{"formula": "Al5PAs4", "sg": "R3m", "case": "(11-20) surface, 6.0 Å film", "xc": "DFT (PBEsol)", "E_vac − E_VBM [eV]": 5.27}